[r2SCAN+SOC] SnGe (P63mc): density of states within about 0.2 eV of the Fermi energy = 0.017 states/eV per atom
[rVV10] rhombohedral lithium molybdenum bromide (Li₂MoBr₆) (R3̄) (remark: without LO-TO splitting): highest-frequency Γ mode without LO–TO splitting = 272 cm-1